DFT results

A sheet of GaTe [R3m] (1 layer) was studied in PBE+D3(BJ), where its EA equals 3.79 eV. Within DFT (PBE), GeSiO4 (0 1 0) [Cc] (13.3 Å film) is found to have a surface energy γ of 1.12 J m-2. Within PET-OMat-S (machine-learned potential), Cd substituting for In (site 3 of 3) in In3Ga3PAs5 [R3] (1 in 12) is found to have an energy of substitution of 0.53 eV. Within DFT-LDA, the (0 1 0) surface plane of Pd7Se2 (palladium selenide) [P21/c] (8.0 Å film) is found to have a vacuum work function of 5.24 eV.